We ran r2SCAN+U+rVV10 on monoclinic Cl12Mn5Sr (C2/m) and found that its E_VBM − E_VBM(opposite spin) is 0.15 eV and its fully spin-polarised energy range at the bottom of the conduction band is 0.21 eV. When orthorhombic As3Ba2Pd3 (Immm) is calculated with r²SCAN, the 450 nm reflectance is 38 %, the 550 nm reflectance is 41 %, the 633 nm reflectance is 41 % and the 650 nm reflectance is 42 %. When WSb3(PO4)6 (R3) is calculated with r2SCAN+U, the Pugh's ratio B/G is 2.13, the compressional wave velocity is 4.92 km s⁻¹, the speed of sound (transverse waves) is 2.64 km s⁻¹, the mean sound velocity v_m is 2.95 km s⁻¹, the Debye temperature (Θ_D) is 363 K and the minimum lattice thermal conductivity κ_min is 0.97 W m⁻¹ K⁻¹. When MgRh2Sn4 (R-3m) is calculated with r²SCAN (remark: metallic, and in good metals electrons carry most of the heat), the Pugh's ratio B/G is 2.49, the compressional wave velocity is 4.03 km s⁻¹, the speed of sound (transverse waves) is 2.06 km s⁻¹, the mean sound velocity v_m is 2.31 km s⁻¹, the Debye temperature (Θ_D) is 245 K and the minimum lattice thermal conductivity κ_min is 0.58 W m⁻¹ K⁻¹. When monoclinic Ce5P6Y (C2/m) is calculated with r²SCAN, the minimum Y–P interatomic distance is 2.90 angstrom and the minimum Ce–P interatomic distance is 2.94 angstrom. When monoclinic K5S6Ti2 (C2/c) is calculated with r2SCAN+rVV10, the spontaneous magnetization is 0.030 T. We ran r²SCAN on Cu3VSeS3 (R3m) and found that its C11 is 77.8 GPa, its C12 is 25.0 GPa, its C13 is 31.5 GPa, its C33 is 75.5 GPa, its C44 is 33.0 GPa and its C14 is 7.1 GPa. We ran r²SCAN on cubic InIrMgPt (F-43m) and found that its CIE L* is 78, its CIELAB a* is 2, its CIE b* is 8 and its CIELAB chroma C* is 8. We ran r²SCAN on SrNb2O6 (P63/mcm) and found that its electron effective mass in the ab plane is 4.0 mₑ and its effective electron mass in the c direction is 4.1 mₑ. We ran r2SCAN+rVV10 on tetragonal H12MoN4O4Pd (I41/amd) and found that its rigidity modulus is 8.0 GPa, its Young's modulus E is 22.1 GPa, its Poisson's ratio σ is 0.39, its calculated density is 2.63 g/cm^3, its bulk modulus (K) is 31.8 GPa and its universal elastic anisotropy index is 12. We ran r2SCAN+rVV10 on triclinic C22H24O6S2 (P-1) and found that its C44 is 5.2 GPa, its C55 is 6.3 GPa, its C66 is 7.4 GPa, its C14 is -1.9 GPa, its C15 is -0.4 GPa and its C16 is -1.0 GPa. We ran r²SCAN on monoclinic Cu2H2NaO10Se2 (C2/m) and found that its O 2p orbital occupancy per atom is 4.9 and its oxygen 2p band centre (filled states only, valence band top at zero) is -3.50 eV.